With HSE06 hybrid DFT, we obtain for Sn2W2Te3S5 [P1] (remark: doubtful: it includes the strain energy of another functional's geometry) an energy of mixing from WSnTe4 and WSnS4 in the Cm structure of 0.234 meV/atom. Calculations on W2Sn2Te5S3 [P1] with HSE06 hybrid DFT (remark: doubtful: it includes the strain energy of another functional's geometry) yield an energy of mixing from WSnTe4 and WSnS4 in the Cm structure of -11.39 meV/atom.